{"formula": "splitting of Ru(CH3)(CO)* into co-products Ru(CO)* and CH3* on the (0001) face of ruthenium", "xc": "optB88-vdW//rev-vdW-DF2", "remark": "the same calculation in rev-vdW-DF2 missed its lab check", "activation barrier relative to the adsorbed reactant [eV]": 0.50}
{"formula": "*(CH3)2NNH2 → *CH3N(CH2)NH2 + *H over Mo(110)", "xc": "r2SCAN+rVV10//rev-vdW-DF2", "remark": "the same calculation in rev-vdW-DF2 missed its lab check", "activation barrier relative to the adsorbed reactant [eV]": 0.52, "apparent activation energy relative to the gas-phase reactant [eV]": -1.46}
{"formula": "CH3C(O)CHC(CH2)O* dissociation to CH3CCHC(CH2)O* + O* on the CoSi(100) surface exposing both Co and Si", "xc": "RPBE//rev-vdW-DF2", "activation barrier relative to the adsorbed reactant [eV]": 1.45}
{"formula": "splitting of Rh(CH2CHCH2)2* into co-products Rh(CH2CHCH2)* and CH2CHCH2* on the (111) face of rhodium", "xc": "r2SCAN+rVV10//rev-vdW-DF2", "remark": "the same calculation in rev-vdW-DF2 missed its lab check; the slab's lower magnetic state isn't used", "activation barrier relative to the adsorbed reactant [eV]": 0.34}
{"formula": "the reaction Ir(CH3C(CH2)CH3)F5* → IrF5* + CH3C(CH2)CH3* on Al/Ir-terminated IrAl(110)", "xc": "rev-vdW-DF2", "remark": "this method missed its lab check; the path may rise further; only an estimate, as no saddle converged", "activation barrier relative to the adsorbed reactant [eV]": 0.23}
{"formula": "CH3CH(ads) → CH3(ads) + CH(ads) on γ-TiAl(110) with Al termination", "xc": "RPBE//rev-vdW-DF2", "activation barrier relative to the adsorbed reactant [eV]": 1.39}
{"formula": "the reaction Mo(HCl)(NH2)Cl* → Mo(NH2)Cl* + HCl* on Mo/N-terminated β-Mo2N(001)", "xc": "r2SCAN+rVV10//rev-vdW-DF2", "remark": "the same calculation in rev-vdW-DF2 missed its lab check; only an estimate, as no saddle converged", "activation barrier relative to the adsorbed reactant [eV]": 0.16}
{"formula": "SiHCH2CHCH2* dissociation to SiCH2CHCH2* + H* on the CoSi2(110) surface exposing both Co and Si", "xc": "rev-vdW-DF2", "remark": "this method missed its lab check; the surface itself rearranges; the saddle has no imaginary mode on a rigid slab", "activation barrier relative to the adsorbed reactant [eV]": 0.79}
{"formula": "COH* dissociation to CO* + H* over the hexagonal MoSi2(10-11) surface with Si termination", "xc": "RPBE//rev-vdW-DF2", "activation barrier relative to the adsorbed reactant [eV]": 0.81}
{"formula": "reaction cod* → cyclo[CCH2CH2CHCHCH2CH2CH]* + H* on Ir(111)", "case": "cod: 1,5-cyclooctadiene", "xc": "rev-vdW-DF2", "remark": "this method missed its lab check", "activation barrier relative to the adsorbed reactant [eV]": 0.13, "apparent activation energy relative to the gas-phase reactant [eV]": -1.95}
{"formula": "Al(C2H5)F2(ads) → AlF2(ads) + C2H5(ads) on mixed-terminated (Al/Ni) NiAl(110)", "xc": "r2SCAN+rVV10//rev-vdW-DF2", "remark": "the same calculation in rev-vdW-DF2 missed its lab check", "activation barrier relative to the adsorbed reactant [eV]": 0.87, "apparent activation energy relative to the gas-phase reactant [eV]": -1.26}
{"formula": "Br atom transfer from adsorbed Al(C2H5)Br to the Al-terminated Al3Ti(110) surface, leaving Al(C2H5)*", "xc": "optB88-vdW//rev-vdW-DF2", "remark": "the same calculation in rev-vdW-DF2 missed its lab check; the top lies below the separated reactants or products", "activation barrier relative to the adsorbed reactant [eV]": 0.15}
{"formula": "CH3CH2CHC* dissociation into CH3CHCHC* and H* on the Si-terminated C49-TiSi2(021) surface (a < c < b)", "xc": "RPBE//rev-vdW-DF2", "activation barrier relative to the adsorbed reactant [eV]": 0.94}
{"formula": "*CFCO → *CCO + *F over Cu(111)", "xc": "rev-vdW-DF2", "remark": "this method missed its lab check", "activation barrier relative to the adsorbed reactant [eV]": 0.33}
{"formula": "H atom transfer from adsorbed CH2CH to the Al-terminated Al3Ta(110) surface, leaving CH2C*", "xc": "RPBE//rev-vdW-DF2", "activation barrier relative to the adsorbed reactant [eV]": 1.00}
{"formula": "reaction dmap* → CH3CHCH2N(CH3)CH3* + O* on Al-terminated θ-CuAl2(001)", "case": "dmap: 1-dimethylamino-2-propoxide", "xc": "r2SCAN+rVV10//rev-vdW-DF2", "remark": "the same calculation in rev-vdW-DF2 missed its lab check; a structure isn't fully relaxed", "activation barrier relative to the adsorbed reactant [eV]": 1.15}